monoclinic Li₂Rb₂Te₄Th (C2/m, No. 12); r2SCAN+rVV10; hole mass (along b) 0.62 m_e; hole mass (along a) 1.3 m_e; hole mass (normal to the ab plane) 7.5 m_e
trigonal Ca₂Ge₂K₂O₇ (P3̄1m, No. 162); r²SCAN; hole mass (in the ab plane) 6.1 m_e; hole mass (along c) 2.3 m_e
beta-zinc orthophosphate; r²SCAN; hole mass (at 10° from a) 5.3 m_e; hole mass (at 10° from the normal to the ab plane) 6.0 m_e; hole mass (along b) 9.9 m_e
triclinic Cl₆LiNa₂Ti (P1, No. 1); r2SCAN+U; hole mass (at 4° from [1−11]) 8.1 m_e; hole mass (along [1−1−1]) 9.6 m_e; hole mass (at 2° from [11−1]) 26 m_e
monoclinic Br₄FeMg (C2/m, No. 12); r2SCAN+U+rVV10; hole mass (along a) 1.9 m_e; hole mass (along b) 5.6 m_e
FeF4 (P21/c); r2SCAN+U+rVV10; hole mass (along c) 4.5 m_e; hole mass (along b) 4.8 m_e
CuH8C10O4F6 (P-1); r2SCAN+rVV10; hole mass (at 18° from [1−11]) 28 m_e; hole mass (at 16° from [111]) 38 m_e
monoclinic CsO₃RbZr (C2/c, No. 15); r²SCAN; hole mass (at 15° from [10−1]) 1.4 m_e; hole mass (at 8° from [101]) 6.5 m_e; hole mass (along b) 32 m_e
monoclinic tricalcium uranate (P2₁/c, No. 14); r²SCAN; hole mass (at 11° from [10−1]) 1.9 m_e; hole mass (along b) 2.3 m_e; hole mass (at 25° from [101]) 8.5 m_e
monoclinic GaKO₆Ti₂ (C2/c, No. 15); r²SCAN; hole mass (at 7° from the normal to the bc plane) 3.1 m_e; hole mass (at 7° from c) 12 m_e; hole mass (along b) 16 m_e
tetragonal Fr₃KTe₂ (P4̄m2, No. 115); r2SCAN+rVV10; hole mass (in the ab plane) 2.9 m_e; hole mass (along c) 1.3 m_e
trigonal palladium(II) fluorosulfate (P3̄, No. 147); r2SCAN+rVV10; hole mass (in the ab plane) 2.0 m_e
orthorhombic Ba₂CuLi₇N₄ (Imm2, No. 44); r²SCAN; hole mass (along a) 0.56 m_e; hole mass (along b) 20 m_e
triclinic Br₈CsHg₂Mn (P1̄, No. 2); r2SCAN+U+rVV10; hole mass (at 3° from c) 0.98 m_e; hole mass (at 13° from [110]) 1.7 m_e; hole mass (at 6° from [1−10]) 8.1 m_e
monoclinic bismuth chromite (P2₁/c, No. 14); r2SCAN+U; hole mass (at 8° from the normal to the ab plane) 1.6 m_e; hole mass (at 8° from a) 2.2 m_e; hole mass (along b) 6.3 m_e
K3CeDy3Se8 (R-3m); r2SCAN+rVV10; hole mass (in the ab plane) 0.74 m_e; hole mass (along c) 8.4 m_e
CaSiO3 (P21/m); r²SCAN; hole mass (along b) 2.8 m_e; hole mass (along a) 4.8 m_e
monoclinic Cs₂KNpO₄ (P2/m, No. 10); r²SCAN; hole mass (along b) 4.3 m_e
Cs2TiPo3O12 (R-3m); r²SCAN; hole mass (in the ab plane) 6.9 m_e; hole mass (along c) 3.3 m_e
Cs8Ta6O19 (I4/m); r²SCAN; hole mass (along c) 40 m_e
triclinic Br₈Fe₂Tl₃ (P1, No. 1); r2SCAN+U+rVV10; hole mass (at 2° from b) 2.9 m_e
monoclinic Bi₂Se₆TbTl₃ (C2/m, No. 12); r2SCAN+rVV10; hole mass (at 8° from c) 0.52 m_e; hole mass (at 8° from the normal to the bc plane) 0.98 m_e; hole mass (along b) 1.2 m_e
PbAc3Ga5O14 (P321); r²SCAN; hole mass (in the ab plane) 3.0 m_e; hole mass (along c) 10 m_e
La2SnBr8 (C2/m); r2SCAN+rVV10; hole mass (at 34° from [101]) 2.0 m_e; hole mass (along b) 5.5 m_e; hole mass (at 16° from [10−1]) 9.1 m_e